First-principles data

the gas-phase ion-pair formation e⁻ + TiI2 → TiI⁺ + I⁻ + e⁻ by B2GP-PLYP-D3(BJ)//ωB97X-D3(BJ) (remark: not checked against measurements) => thermochemical threshold energy at 0 K 7.55 eV
gas-phase dissociative electron attachment e⁻ + MgCl(NMe2) → Mg(NMe2)⁻ + Cl by CCSD(T)//ωB97X-D3(BJ) (remark: not checked against measurements) => thermochemical threshold energy at 0 K 3.62 eV
gas-phase dissociative electron attachment e⁻ + AlH(NHtBu) → AlH⁻ + NHtBu by CCSD(T)//ωB97X-D3(BJ) (remark: not checked against measurements) => thermochemical threshold energy at 0 K 2.60 eV
gas-phase dissociative electron attachment e⁻ + ZnEt(tBu) → Zn(tBu) + C2H5⁻ by PBE0-D3(BJ)//ωB97X-D3(BJ) (remark: not checked against measurements) => thermochemical threshold energy at 0 K 2.92 eV